{"formula": "α-gallium(III) nitride", "case": "indium-on-gallium substitution, charge 0, atom: N with 3 Ga at 1.93 Å and 1 In at 2.11 Å, 2.1 Å from the defect", "xc": "r²SCAN", "ground-state Bader charge of N [e]": -1.60, "Bader charge difference Δq of N (defective minus pristine crystal) [e]": 0.01}
{"formula": "gas-phase dissociation InMe2(SMe) → InMe(SMe) + CH3", "xc": "CCSD(T)//ωB97X-D3(BJ)", "remark": "not checked against measurements", "bond dissociation energy D_0 [eV]": 2.68}
{"formula": "pristine W(110)", "case": "N atom (bonded to 3 W of the surface) of reacted NF3 (split into N (on W) and 3 × F (on W)), areal coverage of 0.88 per square nanometer", "xc": "r2SCAN ΔSCF on r2SCAN+rVV10 geometries", "remark": "its lab check passed, but had no case like this; other products may be lower", "N 1s binding energy (referenced to the Fermi level, calibrated to one measured line) [eV]": 396.26}
{"formula": "intermediate in the aqueous cleavage of the Si-Cl bond of Si(OSiH3)3-Cl (a cluster model of SiO2 with leftover Cl) by acid hydrolysis with H3O⁺", "case": "3 further explicit waters, etchant at 1 mol/L, associative path; at this point: adduct", "xc": "ωB97M-V/SMD//B3LYP-D4", "Si–Cl(leaving group) Wiberg bond index": 0.55, "IAO charge on the central Si atom [e]": 1.79, "IAO atomic charge on the departing Cl atom [e]": -0.50}
{"formula": "pristine α-Al2O3(0001)", "case": "surface Al atom (bonded to 3 O, and to Cl of the adsorbate; 0.5 Å above the adsorbate-free surface's top heavy atom) beside intact adsorbed BCl3, areal coverage of 0.73 per square nanometer", "xc": "HSE06 ΔSCF on r2SCAN+rVV10 geometries", "remark": "its lab check passed, but had no case like this; its calibration, in a metal, may not carry over; at best metastable, as a reacted form is lower; a bond of the surface opens", "binding energy E_b of the aluminum 2p3/2 level with respect to the vacuum level of the surface without adsorbates (calibrated to one measured line) [eV]": 79.54}
{"formula": "low-density a-InGaZnO4 model with ρ = 5.24 g·cm⁻³", "case": "Zn atom (bonded to 4 O; 3.89 Å from the defect) at an O vacancy holding one H (charge +1; as H on metal; the missing O was bonded to 1 In, 1 Ga and 1 Zn; nearest metals Ga at 1.5 Å, Zn at 2.4 Å, In at 3.3 Å, Zn at 3.4 Å and Zn at 3.4 Å)", "xc": "HSE06 on r2SCAN geometries", "remark": "such values missed their lab check; a learned potential made the glass", "zinc-67 quadrupolar coupling C_Q [MHz]": -23.1}
{"formula": "SiO2/Si(001) (model 3)", "case": "Si dangling bond (backed by three Si, a centre of the Pb family) near the interface, located in Si, interface 1 at a distance of 0.9 Å", "xc": "HSE06", "remark": "one site in one model; this method failed its lab check", "(0/-1) charge transition level above the Si VBM [eV]": 0.85}
{"formula": "β-nickel monoaluminide", "case": "r²SCAN geometry", "xc": "PBEsol + Boltzmann transport with a constant relaxation time", "remark": "the same calculation in r2SCAN missed its lab check on Hall coefficients for a constant mean free path", "ordinary R_H (295 K, B → 0) [×10⁻¹⁰ m³/C]": 0.397}
{"formula": "monoclinic ZrO2(-111), hydroxylated (4.5 bridging OH per nm²)", "case": "reaction C6H11* + H2O → C6H12O + H* at a full inhibitor layer of 3-hexyne (bound by hexyne + H* → C6H11*; 3.0 per nm²), lateral cell area: 1.33 nm²", "xc": "optB88-vdW//r2SCAN+rVV10", "remark": "r2SCAN+rVV10 missed its lab check on layers' densities and losses; a higher saddle may lie on the way", "E_TS − E_IS, with the adsorbed state as initial state (IS) [eV]": 2.67, "transition-state energy relative to the separated reactants [eV]": 1.48}
{"formula": "copper", "sg": "#225", "case": "substitutional-interstitial Si-O pair (Si on the Cu site), supercell of 108 sites, pair distance 3.28 Å, 3 shared host neighbours, O with 6 neighbouring Cu", "xc": "r²SCAN", "nearest O–Cu separation [Å]": 1.95}
{"formula": "clean (111) surface of copper in comparison with amorphous Al2O3 bearing 7.2 OH per square nanometer", "case": "initial uptake of HfCl4 after the inhibitor (dimethylamino)trimethylsilane (100 Pa; a full layer wherever it stays), 10 Pa precursor partial pressure", "xc": "transition-state theory on optB88-vdW//r2SCAN+rVV10 (no better than guessing on published processes)", "remark": "r2SCAN+rVV10 missed its lab check on sticking probabilities; first steps on ideal surfaces, not a film's selectivity; one patch of a glass that a learned potential made; the limits are for a further step that takes 1 s or no time; the slab has a lower form; this approach missed its lab check on selectivity", "lower limit of the common logarithm of the Cu(111)-to-Al2O3 uptake-rate ratio at 150 °C": -4.0, "maximum log10 ratio of uptake rates, Cu(111) over Al2O3, at 150 °C (upper bound)": 4.0}
{"formula": "zinc(II) selenide", "sg": "#216", "case": "interstitial Cu atom at an intrinsic stacking fault (ISF) on (111), charge state +1", "xc": "HSE06 on r2SCAN geometries", "remark": "not checked against measurements", "minimum segregation energy over sites in the planar fault, for the side of the polar fault on which the defect has the lower energy, negative if bound to the fault [eV]": 0.112, "dopant segregation energy at the most favorable site near the fault, taken from the side of the polar fault with the lower dopant energy, negative values meaning segregation is favored [eV]": -0.005}
{"formula": "isolated neutral Br–W atom pair", "case": "lowest-energy electronic solution found", "xc": "scalar-relativistic r2SCAN", "energy spacing of the two most stable electronic configurations identified at an interatomic distance of 0.35 Å [eV]": 1, "energy spacing of the two most stable electronic configurations identified at an interatomic distance of 0.5 Å [eV]": 0.21, "energy spacing of the two most stable electronic configurations identified at an interatomic distance of 0.6 Å [eV]": 0.99, "energy spacing of the two most stable electronic configurations identified at an interatomic distance of 0.7 Å [eV]": 0.92, "energy spacing of the two most stable electronic configurations identified at an interatomic distance of 0.8 Å [eV]": 0.87, "energy spacing of the two most stable electronic configurations identified at an interatomic distance of 0.9 Å [eV]": 0.94}
{"formula": "gas-phase dissociation PhNO2 → Ph + NO2", "case": "parent molecule: nitrobenzene", "xc": "PBE0-D3(BJ)//ωB97X-D3(BJ)", "remark": "not checked against measurements", "bond dissociation energy D_0 [eV]": 3.03}
{"formula": "reaction SiOC(CH3)(CHC(CH3)(O))* → acac* + Si* on Si-terminated CoSi2(111)", "case": "acac: acetylacetonate", "xc": "harmonic transition-state theory on optB88-vdW//rev-vdW-DF2", "remark": "the same calculation in rev-vdW-DF2 missed its lab check on barriers", "log10 k_fwd (s⁻¹) at 200 °C": 5.9, "log10 k_fwd (s⁻¹) at 300 °C": 7.3, "log10 k_fwd (s⁻¹) at 400 °C": 8.2, "log10 of the backward rate constant in site⁻¹ s⁻¹ at 300 °C and unit coverages": 7.8}
{"formula": "a-In–Ga–Zn–O with cation ratio In:Ga:Zn = 5:1:6", "case": "In atom (neighbours O at 2.06, 2.10, 2.20 and 2.28 Å; H at 1.80 Å; nearest metal Zn at 2.97 Å; 1.8 Å from the defect) at an O vacancy holding one H (charge +1; as H on metal; the missing O was bonded to 2 In and 2 Zn; nearest metals Zn at 2.0 Å, In at 2.3 Å, Zn at 2.4 Å, In at 2.5 Å and Zn at 2.9 Å)", "xc": "LAK ΔSCF on r2SCAN geometries", "remark": "not checked against measurements; a learned potential made the glass; without the cell's charged background, about 0.2 eV higher per unit of positive charge", "In 3d core-level shift (CLS) from the mean In binding energy in the pristine film [eV]": 0.10}
{"formula": "amorphous In-Ga-Zn oxide (In:Ga:Zn = 5:1:3)", "case": "Zn atom (with a share of the trapped electrons; neighbours O at 1.98, 2.02 and 2.09 Å; nearest metal In at 2.64 Å; 2.36 Å from the defect) at interstitial H (charge -1; as a hydroxyl; nearest metals Zn at 2.4 Å, Zn at 2.5 Å, In at 2.5 Å, In at 2.9 Å and In at 3.3 Å)", "xc": "HSE06 ΔSCF on r2SCAN geometries", "remark": "not checked against measurements; a learned potential made the glass; it may ionize in a larger cell; metals trap two of the electrons, and in HSE06 such forms are almost never as stable as charge +1; includes a lasting rearrangement of the glass; without the cell's charged background, about 0.2 eV higher per unit of positive charge", "Zn 2p core-level shift (CLS) from the mean Zn binding energy in the pristine film [eV]": -0.15}
{"formula": "a-In–Ga–Zn–O with cation ratio In:Ga:Zn = 2:3:1", "case": "Ga atom (neighbours O at 1.85, 1.88 and 1.91 Å; nearest metal Ga at 3.00 Å; 2.28 Å from the defect) with the most spin in its sphere at an O vacancy holding one H (charge 0; as H on metal; the missing O was bonded to 1 In, 1 Ga and 1 Zn; nearest metals In at 1.9 Å, Zn at 2.1 Å, Ga at 2.3 Å, In at 3.3 Å and In at 3.4 Å)", "xc": "LAK on r2SCAN geometries", "remark": "not checked against measurements; a learned potential made the glass; it may ionize in a larger cell; the isotropic part lacks core polarization; this form is never the stable one in HSE06", "⁶⁹Ga Fermi-contact hyperfine constant [MHz]": 3603, "smallest-magnitude principal value of the ⁶⁹Ga hyperfine tensor [MHz]": 3516, "⁶⁹Ga HFC tensor principal value of intermediate magnitude [MHz]": 3517, "principal value of A(⁶⁹Ga) with the largest magnitude [MHz]": 3775}
{"formula": "near-interface Mg_In plus H in an a-Al2O3/a-In3GaZn2O8 stack", "case": "distance from interface 1 into the amorphous In3GaZn2O8: 2.4 Å", "xc": "HSE06", "remark": "one site in one model; this method missed its lab check", "isotropic part of the 17O hyperfine tensor at the atom with the largest spin, charge state +1 [MHz]": -41.7}
{"formula": "Ti(CH3)2Cp adsorbed on Si-terminated C54-TiSi2(111)", "xc": "RPBE//rev-vdW-DF2", "remark": "the same calculation in rev-vdW-DF2 missed its lab check; some starts fell apart, so it may be short-lived", "formation energy, ΔE_form, using solid Ti, CH4 gas and H2 gas as references [eV]": 7.40}
{"formula": "gaseous TeH", "case": "name: tellurium monohydride", "xc": "ωB97X-D3(BJ)", "zero-point vibrational energy (ZPVE) [eV]": 0.136, "harmonic vibrational wavenumber [1/cm]": 2201}
{"formula": "(100)-(2×1) Si0.5Ge0.5 with one F on each dimer atom", "case": "etch step (*Ge)(*GeF)(*Si)SiF + F(g) → (*Ge)(*Si)SiF2 + *GeF• (F• breaking the Si-Ge dimer bond, from the Si side), 1.22 nm² cell, Si site starting with bonds of 1.59 Å to F, 2.36 Å to another Si, and 2.39 and 2.47 Å to Ge", "xc": "r2SCAN+rVV10", "remark": "this method missed its lab check on barriers; no saddle was found; one random arrangement of the alloy; semilocal DFT tends to lower or remove radicals' barriers", "E_TS − E_IS [eV]": 0.00}
{"formula": "non-crystalline Si3N4 with 4.3 surface NH2 and 4.3 surface NH per square nanometer", "case": "bis(cyclopentadienyl)ruthenium adsorbed on a full inhibitor layer of acetylacetone (enol) (bound by Hacac + NH2* → C5H7O2* + NH3; 3.4 per nm²), less one molecule per cell,, lateral cell area: 1.16 nm²", "xc": "rev-vdW-DF2//r2SCAN+rVV10", "remark": "not checked against measurements; one patch of a glass that a learned potential made; the slab has a lower form", "molecular adsorption energy (negative if bound) [eV]": -0.65}
{"formula": "amorphous Al2O3 between TaN(001) electrodes with 4.8 more O per nm²", "case": "O atom (bonded to 3 Al at 1.81 to 1.86 Å; 5.1 Å into the amorphous Al2O3 from the electrode's outer plane) in a stack", "xc": "PBEsol ΔSCF on r2SCAN geometries", "remark": "atoms' shifts narrowly missed their lab check; one small model of the interface; the stack has a lower, rebuilt form; the shift's zero is unsure by a few tenths of an eV", "O 1s binding energy shift relative to the average in amorphous Al2O3 at 3 to 5.5 Å from the metal [eV]": 0.12, "initial-state shift of the oxygen 1s binding energy from its average in the amorphous Al2O3 at distances of 3 to 5.5 Å from the metal [eV]": 0.14, "final-state screening component of the O 1s XPS shift relative to the mean line 3–5.5 Å into the amorphous Al2O3 from the metal [eV]": -0.02}
{"formula": "gaseous SnCl2(NHMe2)⁻", "case": "doublet, anion of: dichloro(dimethylamine)tin", "xc": "ωB97X-D3(BJ)", "q_Hirshfeld(Sn) [e]": -0.01, "least positive chlorine partial atomic charge (Hirshfeld) [e]": -0.58, "most positive chlorine Hirshfeld atomic charge [e]": -0.46, "Hirshfeld charge on the dimethylamine ligand [e]": 0.04, "Hirshfeld N_α − N_β for the Sn atom": 0.85, "lowest Hirshfeld spin population among the chlorine atoms": 0.03}
{"formula": "bare Ru(0001) surface", "case": "reaction Ru(chd)(CO)3 → Ru(chd)(CO)2* + CO* (Ru(chd)(CO)3 = tricarbonyl(1,3-cyclohexadiene)ruthenium) at a full inhibitor layer of butanal (bound by butanal → C4H7O* + ½ H2; 3.8 per nm²), 1.57 nm² slab cell, gas phase at 10 Pa", "xc": "transition-state theory on rev-vdW-DF2//r2SCAN+rVV10", "remark": "not checked against measurements; a product has no bond to the surface, and might desorb; an unconfirmed saddle; with estimated vibrations", "log10(k_−1/s⁻¹) for the reverse step at 250 °C": -1.6}
{"formula": "NaCl-type MgO with 6 Be substituted for Mg per 16 formula units", "case": "one SQS supercell relaxed to zero stress, P1 symmetry, pseudocubic a ≤ b ≤ c", "xc": "PBEsol", "remark": "the same calculation in r2SCAN+rVV10 missed its lab check; the rock-salt cell is probably only metastable; the rock-salt cell is far from its ideal form", "soft-mode frequency along the a axis [1/cm]": 397, "soft-mode frequency ω_s in the b direction [1/cm]": 141, "frequency of the c-polarised soft phonon [1/cm]": 99, "a-axis soft-mode contribution normalized to the a-axis ionic dielectric constant": 0.07, "relative contribution of the soft mode to the lattice dielectric constant along b": 0.16, "soft-mode fraction of the ionic dielectric constant along c": 0.12}
{"formula": "cyclo[CH2CHCHCHCHCH] adsorbed on Al-terminated γ-TiAl(110)", "xc": "rev-vdW-DF2", "shortest interfacial C–Al bond, adsorbate C to surface Al [Å]": 2.24, "max. C-C bond length (adsorbate) [Å]": 1.52}
{"formula": "cyclo[CH2CH2CH2CH2CH] adsorbed on Ni/Si-terminated NiSi(010) (axes b < a < c)", "xc": "rev-vdW-DF2", "shortest interfacial C–Si bond, adsorbate C to surface Si [Å]": 1.92, "max. C-C bond length (adsorbate) [Å]": 1.56}
{"formula": "wurtzite GaN with Li on 4.17% of the cation sites and Ti on 8.33% of the cation sites", "case": "stress-free, one quasi-random Ga42Ti4Li2N48 cell, single domain", "xc": "HSE06", "remark": "not checked against measurements", "piezoelectric coefficient e33 [C/m2]": 0.79, "piezoelectric coefficient e31 [C/m2]": -0.36, "piezoelectric coefficient e15 [C/m2]": -0.24, "effective piezoelectric stress coefficient e31,f of a clamped film [C/m2]": -0.59}
{"formula": "Te at the fcc Ag Σ9 (221)[1-10] symmetric tilt GB", "case": "optimal segregation site, A = 0.76 nm² per solute atom", "xc": "r²SCAN", "d_min(Te-Ag) at the Te solute [Å]": 2.80, "Bader charge of the Te solute [e]": -0.21, "Voronoi volume of the Te solute [Å^3]": 19.8}
{"formula": "ordered In0.125Al0.875N", "sg": "#8", "case": "interstitial argon atom, ordered phase of the alloy", "xc": "G₀W₀@r2SCAN + r2SCAN relaxation energies", "remark": "the carriers may be the host's own; a lower state may be missing; the host's gap may be too narrow; not converged with the cell's size; not checked against measurements", "(1+/0) defect level above the top of the valence band [eV]": 2.25}